crystal, symmetry, case, method, remark, result
Rh5NiIn6, #10, "(001) surface, 6.8 Å film", vdW-DF3-opt1, -, density of states within about 0.2 eV of the Fermi level 0.439 states/eV per atom
SrMg4Ag2, #136, "(001) surface, 11.4 Å film", HSE12s, -, calculated band gap 0.00 eV
ordered NbAs0.5P0.5, #44, "(010) surface, 10.2 Å film", r2SCAN, -, mean distance to the nearest neighbour 2.517 Å; distance between the film's outermost nuclei 8.822 Å; shortest distance between two atoms 2.368 Å
InGa6P2As5, #44, -, r2SCAN, -, lattice constant a 4.000 Å; lattice constant b 4.006 Å; lattice constant c 39.79 Å
VSe2H, -, 2D form, HSE06, -, ionization energy 6.39 eV
BaCrSeO6, #5, -, LDA, -, calculated gap between filled and empty levels 0.000 eV
WPt4, #87, -, BEEF-vdW, -, calculated band gap 0.00 eV
Ti2VCN2, #139, "nickel dopant on a vanadium site, 1 in 5", LDA, doubtful: it includes the strain energy of another functional's geometry, substitution energy 3.63 eV